Calculated properties

monoclinic HfO2 (P21/c), Y on Hf's site next to a vacancy of O, charge 0, spin 1/2, on the O site with 3 Hf at a mean 2.08 Å, about C1 symmetry, nucleus: Hf with 6 O at 2.04 to 2.23 Å, 3.45 Å from the atom with the most spin
functional: DD-PBE0 on HSE06 geometries
remark: hardly checked against measurements for such a metal; the orbital term is left out, and may be large; the isotropic part lacks core polarization
¹⁷⁷Hf isotropic hyperfine parameter a_iso: 81.1 MHz
dipolar ¹⁷⁷Hf hyperfine coupling constant T (A∥ = a_iso + 2T): 10.3 MHz